Computed values

HSE06 gives Pb4SSeTe2 (space group P4/mmm, tetragonal) a calculated band-gap energy of 0.57 eV.